DFT results

Compound, System, Method, Remark, Result
*CH2CNHCH → *CH2CNHC + *H on the Co/Si-terminated CoSi(100) facet, -, rev-vdW-DF2, not checked against measurements, reaction energy (each species adsorbed separately) 0.64 eV
(2×1)-reconstructed Si(100) with each dimer capped by one OH and one H (OH groups all on the same side of the row), "reaction MoO2Cl2 → MoOCl2(H)* + O* (in which the surface's Si-Si bond parts, with what it took from the surface in brackets), lateral cell area: 1.18 nm²", optB88-vdW//r²SCAN+rVV10, not checked against measurements; other bonds change too, reaction energy (from the separated reactants to the adsorbed products) -1.99 eV
dissociation of adsorbed BBB into B2* and B* on Si-terminated NiSi2(111), -, r²SCAN+rVV10//rev-vdW-DF2, not checked against measurements; the surface itself rearranges, reaction energy (each species adsorbed separately) 1.15 eV
"hydrogenated amorphous silicon carbonitride (a-SiCN:H, 39 at.% H, Si36N22C28H54 cell)", "reaction Si-N + CH3OH → Si-OCH3 + H-N of one molecule with one Si-N bond, one typical site: 1.76 Å bond, attacked Si with 4 N neighbors, leaving N with 1 H and 2 Si neighbors, angles to the bond 112° and 113°", r²SCAN on r²SCAN+rVV10 geometries, the same calculation in r2SCAN+rVV10 missed its lab check on reaction energies; the glass is a bond-switching model; other bonds change too, "reaction energy (from the free gas and the empty glass, negative if favourable) 1.39 eV"
*CH3N(C)CHCH2 → *CH3N(C)CHCH + *H on the Al/Co-terminated CoAl(110) facet, -, r²SCAN+rVV10//rev-vdW-DF2, not checked against measurements; the energy of spin polarization is rev-vdW-DF2's; the program warned about an electronic state; the slab's lower magnetic state isn't used, reaction energy (each species adsorbed separately) -1.06 eV
the reaction C6H6* → cyclo[CCHCHCHCHCH]* + H* on Mo(111), -, optB88-vdW//rev-vdW-DF2, not checked against measurements, reaction energy (each species adsorbed separately) 0.16 eV
the reaction Ru(acac)2(CO)2* + H* → Ru(acac)(CO)2* + Hacac* on Ru(0001), "Hacac: acetylacetone (enol), acac: acetylacetonate", RPBE//rev-vdW-DF2, this method puts whole depositions too far uphill, reaction energy (each species adsorbed separately) -0.40 eV
"methyl-terminated amorphous SiO2 with residual OH (2.8 Si-CH3 and 1.4 OH per nm²), a model of SiOCH", "reaction Mo(MeCp)(CO)2(NO) → Mo(MeCp)(CO)(NO)* + CO (Mo(MeCp)(CO)2(NO) = dicarbonyl(methylcyclopentadienyl)(nitrosyl)molybdenum), lateral cell area: 1.45 nm²", rev-vdW-DF2//r²SCAN+rVV10, not checked against measurements; one patch of a glass that a learned potential made; the slab may have a lower form, reaction energy (from the separated reactants to the separated products) 1.27 eV
Cu2O(100) with 5.6 bridging OH per nm² (a model of copper's native oxide), "reaction C6H6N* + H2O → aniline + OH* at a full inhibitor layer of aniline (bound by aniline + OH* → C6H6N* + H2O; 4.2 per nm²), 1.43 nm² cell", HSE06-D3(BJ)//r²SCAN+rVV10, r2SCAN+rVV10 missed its lab check on layers' densities and losses; the gaseous product is hardly bound there, reaction energy (from the separated reactants to the adsorbed products) 1.07 eV
the reaction CH3CH2CH2C* → CH3CH2CHC* + H* on Al/Ir-terminated IrAl(110), -, r²SCAN+rVV10//rev-vdW-DF2, not checked against measurements, reaction energy (each species adsorbed separately) -0.17 eV
amorphous Al2O3 with 7.2 OH per nm², "reaction O-[C4H12NSi]* + MoOCl4 → O-MoCl4(O[C4H12NSi])* at a full inhibitor layer of bis(dimethylamino)dimethylsilane (bound by SiMe2(NMe2)2 + H* → SiC4H12N* + C2H7N; 1.8 per nm²), 1.11 nm² cell", HSE06-D3(BJ)//r²SCAN+rVV10, not checked against measurements; one patch of a glass that a learned potential made; the slab has a lower form, reaction energy (from the separated reactants to the adsorbed products) -0.89 eV
the reaction Al(CH3CH(CH2)CH3)2(Me-amd)* → Al(CH3CH(CH2)CH3)2* + Me-amd* on Al-terminated RuAl(100), "Me-amd: N,N'-dimethylacetamidinate", RPBE//rev-vdW-DF2, this method puts whole depositions too far uphill, reaction energy (each species adsorbed separately) -0.55 eV
reaction Ir(C2H4)2(Cp)* → Ir(C2H4)2* + (Cp)* on Ir(111), -, r²SCAN+rVV10//rev-vdW-DF2, this method puts whole depositions too far uphill, reaction energy (each species adsorbed separately) -3.06 eV
"C–H bond cleavage in chemisorbed CH, leaving C and H adatoms on Rh(111)", -, RPBE//rev-vdW-DF2, not checked against measurements, reaction energy (each species adsorbed separately) 0.37 eV
elementary step Al(CH3)3* + RhCl(PF3)2* → Al(CH3)3Cl* + Rh(PF3)2* on Al/Rh-terminated RhAl(110), -, r²SCAN+rVV10//rev-vdW-DF2, this method puts whole depositions too far uphill; a pose with a barely broken bond is lower, reaction energy (each species adsorbed separately) -0.42 eV
surface reaction CCCHCCHO_ads → CCCHCCO_ads + H_ads on single-crystal Cu(111), -, RPBE//rev-vdW-DF2, not checked against measurements, reaction energy (each species adsorbed separately) 0.35 eV